* AlNbO4 (aluminum niobate) (I41md): hybrid DFT (HSE06) cell volume per atom 10.2 Å3/atom
* Cr2InKO8(0001) surface (R-3), atoms: as cut, against: CdTe: r²SCAN+rVV10 ionization potential (semilocal DFT) 6.40 eV, semi-local DFT electron affinity (EA) 3.45 eV
* PbPd2Ho2(201) surface (P4/mbm): DFT (r2SCAN) surface energy γ 1.08 J/m²
* Tb3Cu2Ge4 (C2/m), (001) surface: DFT (r2SCAN) (remark: on (001), with the saddle 0.54 eV below the gas) energy barrier for dissociating gaseous H2O on the surface (r²SCAN) 0.00 eV
* Al2GaP3 (Cc): derived from HSE06, and from the study of doping limits (r²SCAN, against HSE06's band edges) separation of the n-type and p-type Fermi-level pinning energies 3.06 eV
* Sn2HgMgP4 (I-4): the study of doping limits (r²SCAN, against HSE06's band edges) CBM energy minus n-type Fermi-level pinning energy -0.36 eV, p-type doping limit above the VBM 0.61 eV
* CuBaAs2O7 (P21/c): DFT (r2SCAN) calculated density 4.79 g/cc, energy relative to competing phases -17 meV per atom, atomization energy per atom 4.60 eV/atom
* D03 Ta3W (Fm-3m), (110) surface: DFT (r2SCAN) vacuum work function 4.83 eV
* ZrHf5N5 (C2/m), O at an interstitial site (O_i): DFT (r2SCAN) (remark: with one N atom pushed out of its site, with the framework broken) O binding energy (one added atom) 4.64 eV
* GaSc3N (Pm-3m): DFT (r2SCAN) specific surface energy of the easiest face in its most favourable termination 1.20 J/m², work function Φ for the most stable facet and termination 3.26 eV
* ZnHg2Se3 (Cc), start: HSE06: G0W0@HSE06 minimum direct G0W0 band gap (HSE06 starting point) 0.77 eV, minimum direct gap minus fundamental gap (G0W0 on HSE06) 0.00 eV
* VTa4Si3(112) surface (I4/mcm): DFT (r2SCAN) surface energy γ 2.63 J/m²
* Rh31Mg32YSi32 (Cm): DFT (PBEsol) cell volume per atom 15.4 Å3/atom
* Ti8C2N (C2/m), isolated Ca solute atom: DFT (r2SCAN) calcium heat of solution 2.89 eV, E_sol(Ca) at the solubility limit 2.89 eV, misfit volume of Ca 9.1 Å3
* CrCa16Si7O32 (P1): hybrid DFT (HSE06) calculated E_g 4.04 eV
* In2Pd2Y(010) surface (P21/m): DFT (r2SCAN) surface energy γ 1.09 J/m²
* GaTi2N MAX phase, neutral vacancy on the N sublattice (V_N), at the N-rich extreme: DFT (r2SCAN) E_f 5.06 eV
* CdZn2S3 (Cmc21), ion: Mn2+, site: Zn: r²SCAN+U, scaled to measurement Mn²⁺ emission energy (r2SCAN+U) 2.223 eV
* InPt3Mg2(151) surface (Cmmm): DFT (r2SCAN) vacuum work function 4.31 eV
* TlAgTe2 (P4/nmm): r²SCAN+rVV10 formation energy per atom -0.19 eV/atom [measured: TlAgTe2 (phase not stated): formation enthalpy -71.5 kJ/mol (298 K, EMF)]
* In2Ag2TeSe3 (C2): r²SCAN+rVV10 elastic shear modulus 13 GPa, E-modulus 35 GPa
* Sn4Mg7Sr3 (C2/m): r²SCAN+rVV10 elastic shear modulus 30 GPa, E-modulus 72 GPa
* InScTe3 (Fddd): DFT (r2SCAN) cell volume per atom 32.1 Å3/atom
* MnAm2N3 (Immm): DFT (r2SCAN) compression modulus 160 GPa
* Ba3Au3Zn (C2/m), neutral Zn vacancy: DFT (r2SCAN) total magnetic moment change ΔM upon vacancy formation 0.00 μB
* beta-indium sulfide: DFT (r2SCAN) calculated density 4.50 g/cc, energy relative to competing phases -36 meV per atom, atomization energy per atom 3.50 eV/atom [measured: density 4.63 g/cm³ (β, 300 K), cohesive energy 3.45 eV per atom (heats of formation)]
* AgNa4Cl5 (Immm): r²SCAN+rVV10 calculated density 2.93 g/cc, energy relative to competing phases 5 meV per atom, atomization energy per atom 3.27 eV/atom
* Ga2GeTe (I-42d): HSE06+D3 cell volume per atom 25.6 Å3/atom
* V2FeSe5 (P-1): r²SCAN+rVV10 cell volume per atom 19.8 Å3/atom
* W16BiBa7O48 (P1): r²SCAN+U calculated E_g 0.71 eV
* Nb3P (P42/n): DFT (r2SCAN) magnetic moment per atom 0.00 μB per atom
* Ta2Fe4O9 (P-1), neutral vacancy on the O sublattice (V_O): DFT (r2SCAN) total magnetic moment change ΔM upon vacancy formation 0.00 μB